When Sc4VCr7B8C4 (Amm2) is calculated with r²SCAN, the formation energy from the elements is -0.48 eV atom⁻¹.

We ran r²SCAN+rVV10 on P-6m2 WC(10-10) on Pm-3m RuAl(100), fit 3 and found that its work of separation per unit area is 5.71 J/m², its shortest distance across the interface is 1.94 Å and its contact potential difference Φ(WC) − Φ(RuAl) is 1.05 eV.

We ran r²SCAN on AlTaO4 (P2/c, #13) and found that its magnetic moment is 0.00 Bohr magnetons per atom.

We ran r²SCAN+rVV10 with HSE06 band edges on the Fe(110)/GaPO4(10-10) interface (remark: this method failed a lab check: a barrier's change between two metals on one substrate) and found that its n-type SBH is 0.623 eV and its p-type SBH is 6.09 eV.